DFT results

Ag9Pt in #47 by PBEsol (remark: doubtful: the k-mesh, or the interpolation on it, may be too coarse) → DOS near E_F (about ±0.2 eV) 0.312 states/eV per atom
Mg3Y3Hg3TlIn2 in #44, +2.25% shear strain between [010] and [001] by N12 → DOS near E_F (about ±0.4 eV) 0.336 states/eV per atom
CoNi3Ag2 in #156 by EAM (force field) (remark: without LO-TO splitting) → highest Γ-point phonon frequency 291 cm-1
tellurium disulfide in #194 by r2SCAN (remark: doubtful: it includes the strain energy of another functional's geometry) → formation enthalpy 0.33 eV atom⁻¹